Calculated properties

Calculations on aqueous Ge-Si oxidation by CH3CO3H (SiGe cluster model: Ge(OH)3-SiH3) (stepwise oxidation mechanism, 3 additional explicit waters, etchant concentration 1 mol/L) with ωB97M-V/SMD//B3LYP-D4 (remark: this method missed its lab check; the change with temperature is unreliable; ωB97M-V's barriers for Ge and SiGe are far above those from measured etch rates) yield a Gibbs energy barrier at 80 °C (largest rise from the reactants or any minimum reached first) of 87.0 kJ/mol and a log10 of the Eyring rate per bond in s⁻¹ (80 °C, 1 mol/L of etchant) of 0.0.
With PBEsol on r2SCAN geometries, we obtain for substitutional ruthenium on an molybdenum site in a-Mo2C (mean of the per-site values) (remark: not checked against measurements; a learned potential made the glass) a substitution energy (against bulk Ru and bulk Mo) of 0.26 eV.
Calculations on lithium at an interstitial site in 3C-silicon carbide with r2SCAN meta-GGA yield a Bader charge of the Li atom (defect charge +1) of 0.81 e.
With HSE06 hybrid DFT, we obtain for near-interface N vacancy in Al2O3/Al0.25Ga0.75N(0001) (6.1-Å depth in Al0.25Ga0.75N relative to interface 2, (000-1) (N-polar) Al0.25Ga0.75N face adjoining Al2O3, bonded to 1 Al plus 3 Ga atoms) (remark: one site in one model; this method missed its lab check) a mass-weighted displacement ΔQ between the charge states (+3/+1) of 7.2 amu^½ Å.
Calculations on gaseous HfFCl (name: chlorofluorohafnium) with B2GP-PLYP-D3(BJ)//ωB97X-D3(BJ) yield an electronic energy of the triplet relative to the singlet of 0.47 eV.
Calculations on the adsorbed product of the step O-H* + Mo(NtBu)2(NMe2)2 → O-Mo(NtBu)2(NMe2)* + HNMe2 on α-cristobalite SiO2(101) surface with 4.9 single silanol groups per nm² (θ = 0.61 nm⁻²) with r2SCAN on r2SCAN+rVV10 geometries (remark: the product may have lower forms) yield a shift of the vacuum level by the adsorbate (relative to the adsorbate-free surface) of -0.70 eV.
With HSE06 hybrid DFT, we obtain for regular Si-O bond near the a-HfO2/a-SiO2 interface (1.3 Å into the amorphous SiO2 from interface 1, total charge 0, reaction: Si-O + HF → Si-F + H-O) (remark: one path at one site in one model; an end point may not be fully relaxed; more than one step, with one saddle converged; the path dips below its start; not checked against measurements) a forward barrier of 1.33 eV.
With ωB97X-D3(BJ), we obtain for gaseous CrCp (name: (cyclopentadienyl)chromium) a Cr-C distance (center to ligand) of 2.349 Å.
With rev-vdW-DF2, we obtain for AbA/CaC/AbA-stacked 3-layer MoS2 (anions in capital letters, lowest plane first, electric field D/ε0 applied along the stacking axis, positive bottom to top, atoms not allowed to move) (remark: not checked against measurements) an out-of-plane electronic polarizability per area over ε0 (slope of the potential step against the field) of 15.69 Å.
Calculations on vanadium at an interstitial site in silicon (charge +2, spin 3/2, about Td symmetry, nucleus: Si with 4 Si at 2.35 to 2.36 Å, 4.53 Å from the atom with the most spin, mean of 12 alike) with PBEsol on HSE06 geometries (remark: the isotropic part lacks core polarization) yield an isotropic ²⁹Si hyperfine coupling a of -1.40 MHz and an axial ²⁹Si hyperfine coupling b (A∥ = a + 2b) of 0.16 MHz.
Calculations on fluorine at an interstitial site in gallium nitride (charge -1, atom: Ga with 4 N at 1.97 to 2.02 Å and 1 F at 1.98 Å, 2.0 Å from the defect) with HSE06 ΔSCF on r2SCAN geometries (remark: such values missed their lab check, which had only other elements) yield a core-level Ga 2p binding-energy shift (relative to the perfect crystal) of -0.51 eV.
With ωB97M-V//PBE0-D3(BJ), we obtain for gaseous CoCl2(AsH3) a ground-state spin multiplicity of 4.
Calculations on the first transition state in the aqueous oxidation of the In-As bond of InCl2(H2O)-AsH2 (a cluster model of InAs) by H2O2 (3 further explicit waters, etchant at 1 mol/L, multistep oxidation; at this point: As-O forms, O-O breaks and 3 H transfers) with ωB97M-V/SMD//B3LYP-D4 (remark: probably too high, as this functional overestimates saddles with a long O-O bond) yield a In-As Wiberg bond order (bond to the leaving group) of 0.87, an intrinsic atomic orbital charge on the central In of 1.07 e and an intrinsic atomic orbital charge on the leaving As of 0.05 e.
With r2SCAN meta-GGA, we obtain for an O atom (neighbours Zn at 1.94 Å (which has 3 O), Zn at 1.96 Å (4 O), Zn at 1.97 Å (4 O), Zn at 2.06 Å (4 O); 3.21 Å from the defect) at an O vacancy (charge +1; the missing O was bonded to 4 Zn; nearest metals Zn at 1.8 Å, Zn at 2.0 Å, Zn at 2.2 Å, Zn at 2.7 Å and Zn at 3.6 Å) in Ga-Zn-O in the amorphous phase (Ga:Zn at. ratio 1:5) (remark: a learned potential made the glass; this form is never the stable one in HSE06) a net s spin on the atom (in its PAW sphere) of 0.004 electrons and a net p spin on the atom (in its PAW sphere) of 0.046 electrons.
Calculations on MoOF4 adsorbed on a full inhibitor layer of acetylacetone (enol) (bound by Hacac → C5H7O2* + ½ H2; 3.4 per nm²), less one molecule per cell, on bare TiN(100) (1.78 nm² cell, gas at 10 Pa) with transition-state theory on r2SCAN+rVV10 (remark: not checked against measurements; its electronic state is in doubt; with estimated vibrations) yield a log10 of the equilibrium fractional coverage by the intact molecule, ignoring reactions (400 °C) of 0.0.
With DFT-LDA, we obtain for tetragonal (P42/nmc) Hf0.5Zr0.5O2 with Te on 12.5% of the cation sites (stress-free, one quasi-random Hf14Zr14Te4O64 cell) (remark: not checked against measurements; the tetragonal cell is distorted, and is tetragonal only on average; the cell is held, and may deform if free) a mean optical permittivity of 5.68.
With LAK on r2SCAN geometries, we obtain for a Ga atom (bonded to 4 O; 3.67 Å from the defect) at an O vacancy holding one H (charge +1; as H on metal; the missing O was bonded to 3 In; nearest metals In at 1.8 Å, In at 2.2 Å, In at 2.3 Å, In at 3.2 Å and In at 3.6 Å) in a-InGaZnO (In:Ga:Zn = 10:1:1) (remark: such values missed their lab check; a learned potential made the glass) a quadrupole coupling C_Q of ⁷¹Ga of -10.9 MHz.
Calculations on the gas-phase ligand-exchange reaction Ti(CH3)Cl3 + Si2H6 → TiHCl3 + CH3SiH2SiH3 with PW6B95-D3(BJ)//ωB97X-D3(BJ) (remark: not checked against measurements) yield a reaction enthalpy at 298 K of 23.1 kJ/mol.
Calculations on a substitutional nitrogen impurity (N_O) in low-density (4.75 g cm⁻³) amorphous InGaZnO4 (at an O site with original bond lengths of 1.95, 2.00 and 2.05 Å (Zn–O) and 2.06 Å (In–O)) with r2SCAN meta-GGA (remark: a learned potential made the glass; not checked against measurements, and a related check on crystals missed; one site in one model) yield a transition level above valence band (+1/-1) of 0.96 eV.
Calculations on V_O in an W(110)/a-HfO2/W(110) stack with 6.2 extra O atoms per nm² (1.5 Å from the outermost atomic plane of the electrode at interface 1, coordinated by 1 Hf and 2 W, 8.8×10¹³ cm⁻²) with LAK (remark: one site in one model) yield a number of Bader electrons that the electrode gains from the defect of 0.99.
Calculations on the reaction 3 CoSi2(s) + [CoCl2]2(g) → 5 CoSi(s) + SiCl4(g) with r2SCAN+rVV10//rev-vdW-DF2 (remark: this method missed its lab check, putting depositions too far uphill) yield an electronic reaction energy of -4.84 eV, a reaction free energy with each gas at 1 bar (200 °C) of -4.35 eV, a reaction free energy with each gas at 1 bar (300 °C) of -4.26 eV and a reaction free energy with each gas at 1 bar (400 °C) of -4.16 eV.
Calculations on an oxygen vacancy in a stack of a-Al2O3 between two TaN(001) electrodes (in a-Al2O3, 3.9 Å from the outermost atomic plane of the electrode at interface 1, coordinated by 4 Al, 8.0×10¹³ cm⁻²) with r2SCAN meta-GGA (remark: one site in one model; includes another atom's leaving its site; includes a wider rearrangement of the stack; only its sign was checked against measurements) yield a shift of the electron barrier (positive if the effective work function rises) of -0.01 eV.
Calculations on a rearranged form of amorphous HfO2 with F (1.20 nm² cell) with HSE06//r2SCAN+rVV10 (remark: one patch of a glass that a learned potential made) yield a highest occupied level of the slab's upper half (relative to vacuum) of -9.11 eV and a lowest unoccupied level of the slab's upper half (relative to vacuum) of -2.83 eV.
With r2SCAN meta-GGA, we obtain for a Zn atom (bonded to 4 O; 2.87 Å from the defect) at an O vacancy (charge +2; the missing O was bonded to 4 Zn; nearest metals Zn at 2.1 Å, Zn at 2.4 Å, Zn at 2.5 Å, Zn at 2.9 Å and Ga at 3.0 Å) in Ga-Zn-O in the amorphous phase (Ga:Zn at. ratio 1:2) (remark: not checked against measurements; a learned potential made the glass; includes a lasting rearrangement of the glass; without the cell's charged background, about 0.2 eV higher per unit of positive charge; with the core hole its sign may differ) an initial-state Zn 1s binding-energy shift (relative to its element's mean in the defect-free film) of 0.03 eV and an initial-state Zn 1s binding-energy shift (relative to the same atom without the defect) of 0.30 eV.